Calculated properties

NiCrGd₂Si₄ (112) surface (space group Pmmn) / r²SCAN / specific surface energy: 1.48 J/m^2
Sr2Ca2MnTiGe2O12 (space group P1), (010) surface / r²SCAN / specific surface energy: 1.26 J/m^2